DFT results

When antipolar orthorhombic (Pbca) ZrO2 with Bi on 6.25% of the cation sites and compensating vacancies on 1.56% of the O sites (stress-free, one quasi-random Zr30Bi2O63 cell) is calculated with HSE06 on r²SCAN+rVV10 geometries (remark: not checked against measurements), the E − E_Pca2_1 is -0.4 meV per formula unit.

When monoclinic (P21/c) Hf0.5Zr0.5O2 with Gd on 3.12% and Sc on 3.12% of cation sites and compensating vacancies on 1.56% of O sites (stress-free, one quasi-random Hf15Zr15GdScO63 cell) is calculated with DFT (r2SCAN) (remark: not checked against measurements), the E − E_Pca2_1 is -48.6 meV per formula unit.

We ran DFT (PBEsol) on monoclinic (P21/c) ZrO2 with Gd on 6.25% and Si on 3.12% of cation sites and compensating vacancies on 1.56% of O sites (stress-free, one quasi-random Zr29Gd2SiO63 cell) (remark: not checked against measurements) and found that its E − E_Pca2_1 is -36.7 meV per formula unit.

We ran DFT (PBEsol) on La+Ta co-substituted Hf0.5Zr0.5O2 with the tetragonal P42/nmc structure (cation-site fractions: 12.5% La, 12.5% Ta) (stress-free, one quasi-random Hf12Zr12La4Ta4O64 cell) (remark: the same calculation in r2SCAN+rVV10 missed its lab check; the polar phase is strongly distorted; the tetragonal cell is distorted, and is tetragonal only on average) and found that its E − E_Pca2_1 is -30.1 meV per formula unit.

When tetragonal (P42/nmc) HfO2 with Ce on 12.5% of the cation sites (stress-free, one quasi-random Hf28Ce4O64 cell) is calculated with DFT-LDA (remark: the same calculation in r2SCAN+rVV10 missed its lab check; the tetragonal cell is distorted, and is tetragonal only on average), the E − E_Pca2_1 is 29.3 meV per formula unit.

We ran HSE06 on r²SCAN+rVV10 geometries on antipolar o-Hf0.25Zr0.75O2 (Pbca) with uncompensated V_O on 1.56% of O sites (stress-free, one quasi-random Zr24Hf8O63 cell) (remark: not checked against measurements) and found that its E − E_Pca2_1 is -10.2 meV per formula unit.

When Gd+Ta co-substituted HfO2 with the tetragonal P42/nmc structure (cation-site fractions: 6.25% Gd, 6.25% Ta) (stress-free, one quasi-random Hf28Gd2Ta2O64 cell) is calculated with DFT (r2SCAN) (remark: the same calculation in r2SCAN+rVV10 missed its lab check; the tetragonal cell is distorted, and is tetragonal only on average), the E − E_Pca2_1 is 51.6 meV per formula unit.

When monoclinic (P21/c) HfO2 with Sc on 6.25% of the cation sites and Ta on 6.25% of the cation sites (stress-free, one quasi-random Hf28Sc2Ta2O64 cell) is calculated with DFT-LDA (remark: not checked against measurements), the E − E_Pca2_1 is -50.5 meV per formula unit.

When Cr-doped tetragonal (P42/nmc) ZrO2 with Cr on 12.5% of cation sites and compensating vacancies on 3.12% of O sites (stress-free, one quasi-random Zr28Cr4O62 cell) is calculated with DFT-LDA (remark: the same calculation in r2SCAN+rVV10 missed its lab check; the tetragonal cell is distorted, and is tetragonal only on average), the E − E_Pca2_1 is -28.9 meV per formula unit.

When t-phase (P42/nmc) ZrO2 with Sn dopants on 3.12% of cation sites and non-charge-compensating vacancies on 1.56% of O sites (stress-free, one quasi-random Zr31SnO63 cell) is calculated with HSE06 on r²SCAN+rVV10 geometries (remark: the same calculation in r2SCAN+rVV10 missed its lab check), the E − E_Pca2_1 is 22.5 meV per formula unit.

When Al,Ge-codoped t-HfO2 (P42/nmc) with 12.5% Al and 6.25% Ge on the cation sublattice and 3.12% of O sites vacant for charge compensation (stress-free, one quasi-random Hf26Al4Ge2O62 cell) is calculated with DFT (r2SCAN) (remark: the same calculation in r2SCAN+rVV10 missed its lab check; the polar phase is strongly distorted; the tetragonal cell is distorted, and is tetragonal only on average), the E − E_Pca2_1 is -75.8 meV per formula unit.

When antipolar orthorhombic (Pbca) Hf0.5Zr0.5O2 with S on 3.12% of the anion sites (stress-free, one quasi-random Hf16Zr16O62S2 cell) is calculated with DFT (r2SCAN) (remark: not checked against measurements), the E − E_Pca2_1 is -19.6 meV per formula unit.